The (11-20) surface of ordered Hg0.5Zn0.5Se (#160) (4.2 Å thick layer) was studied in PBE, where its valence band maximum below the vacuum level equals 5.67 eV. When TiO2 (phase not stated) is measured, the ionisation energy is 7.3 eV. The (100) surface of bronze-phase TiO2 (17.6 Å thick layer) was studied in WC, where its valence band maximum below the vacuum level equals 7.47 eV. When SnS2 (P-3m1) is measured, the ionisation energy is 6.44 eV (single crystal, 300 K, slight surface contamination, possible band bending, XPS). Within PBE+D3, a 2D sheet of 4H-SnS2 (N = 3 layers) is found to have a valence band maximum below the vacuum level of 6.66 eV. A 2D sheet of GeP (#12) (1 layer thick) was studied in r2SCAN+rVV10, where its valence band maximum below the vacuum level equals 5.86 eV. Within PW91, the (11-20) surface of Ga2InPAs2 (#156) (6.1 Å thick layer) is found to have a valence band maximum below the vacuum level of 5.17 eV. Within r2SCAN, a 2D sheet of WS3 (#130) (N = 2 layers) is found to have a valence band maximum below the vacuum level of 5.97 eV. A 2D sheet of GaLiCl4 (#12) (N = 2 layers) was studied in PBE+D3(BJ), where its valence band maximum below the vacuum level equals 7.74 eV. When SnO (P4/nmm) is measured, the ionisation energy is 4.65 eV (film, p-type, measured in air, photoelectron spectroscopy in air). Within rev-vdW-DF2, a sheet of SnO (Pbcm) (2 layers) is found to have a valence band maximum below the vacuum level of 5.21 eV. Within LDA, the (100) surface of ordered Hf0.5Zr0.5O2 (#65) (10.3 Å thick layer) is found to have a valence band maximum below the vacuum level of 7.29 eV. Within HSE06@PBE, a 2D sheet of ordered InTe0.5Se0.5 (#156) (N = 2 layers) is found to have a valence band maximum below the vacuum level of 5.53 eV. Within HSE06@PBE, a sheet of Ga2SeS (P3m1) (1 layer) (remark: doubtful) is found to have a valence band maximum below the vacuum level of 6.68 eV. Within r2SCAN, the (001) surface of ferruccite (NaBF4) (Cmcm) (6.9 Å film) is found to have a valence band maximum below the vacuum level of 9.77 eV. A 2D sheet of SnTiF8 (#65) (1 layer thick) was studied in LDA, where its valence band maximum below the vacuum level equals 10.98 eV. The (100) surface of SnHfSr2O6 (#87) (8.7 Å thick layer) was studied in PBE, where its valence band maximum below the vacuum level equals 5.93 eV. Within LDA, a sheet of Sn4S5Se3 (Pm) (2 layers) (remark: doubtful) is found to have a valence band maximum below the vacuum level of 6.24 eV. Measurements on SiO2 (amorphous) find an ionisation energy of 9.4 eV. The (110) surface of rutile-type SiO2 (8.9 Å thick layer) was studied in PBEsol, where its valence band maximum below the vacuum level equals 7.74 eV. Within PBE+D3, the (110) surface of zinc-blende SnC (F-43m) (5.3 Å film, hydrogen-capped) is found to have a valence band maximum below the vacuum level of 4.69 eV. Within PBEsol, the (110) surface of chalcopyrite GaCuSe2 (#122) (4.0 Å thick layer) is found to have a valence band maximum below the vacuum level of 5.61 eV. The (0001) surface of AlGaO3 (#148) (17.7 Å thick layer) was studied in PBE, where its valence band maximum below the vacuum level equals 6.58 eV. Within LDA, the (100) surface of Li3PS4 (#121) (11.2 Å thick layer) is found to have a valence band maximum below the vacuum level of 5.68 eV. Within PBEsol, the (010) surface of HfSiO4 (#65) (9.8 Å thick layer) is found to have a valence band maximum below the vacuum level of 6.83 eV. The (110) surface of V2MgO6 (#12) (6.5 Å thick layer) was studied in PBEsol, where its valence band maximum below the vacuum level equals 7.51 eV. Within PBEsol, the (110) surface of ordered Mg0.6Zn0.4O (#139) (6.4 Å thick layer) is found to have a valence band maximum below the vacuum level of 4.72 eV. Within r2SCAN+D4, the (110) surface of rock-salt RbBr (14.9 Å thick layer) is found to have a valence band maximum below the vacuum level of 5.70 eV.